Computed values

| formula | symmetry | system | functional | remark | result |
|---|---|---|---|---|---|
| intermetallic Mg₄Au₃Ga | P4/mmm | point defect Au(Ga)⁰, 32-atom simulation cell | r2SCAN+SOC | - | density of states N(E) averaged over approximately EF ± 0.4 eV 0.256 states/eV per atom |
| ordered Sr₀.₂₅Ca₀.₇₅ZrO₃ | Pm | - | DFT-HSE06 | - | onset energy of strong light absorption (abs. coeff. 10/μm) 5.934 eV; power reflection coefficient at 589 nm 11.22 %; index of refraction at 589 nm 2.008; 589 nm extinction coefficient 0.000; index of refraction at 193 nm 2.788; 193 nm extinction coefficient 0.469 |
| InGaAl₄As₆ (indium gallium aluminum arsenide) | Cm | - | DFT-PBEsol | - | mh* (harmonic average over directions) 0.167 m_0 |
| intermetallic Sc₄IrCu₂Al | R-3m | point defect Zn(Cu), 1 out of 8 | HISS | - | density of states N(E) averaged over approximately EF ± 0.4 eV 0.443 states/eV per atom |
| intermetallic NbCuAl₂ | P4/mmm | - | BEEF-vdW | - | density of states N(E) averaged over approximately EF ± 0.4 eV 0.287 states/eV per atom |
| InGa4NAs4 | Cm | neutral As-on-Ga antisite (site 4 of 4), 30-atom cell | DFT-PBEsol | doubtful: the k-mesh, or the interpolation on it, may be too coarse | total spin moment per cell 0.218 Bohr magnetons; maximum spin magnetic moment on a single atom 0.021 Bohr magnetons |
| intermetallic LaIr₃Zn₂ | P6/mmm | point defect Znᵢ⁰, 36-atom supercell, referenced to the pure elements | DFT-r2SCAN | - | formation enthalpy -0.14 eV |
| Sc₄CNO₂(100) surface | I4/mmm | 6.7 Å thin film | DFT-r2SCAN | - | E_surf 1.27 J/m2 |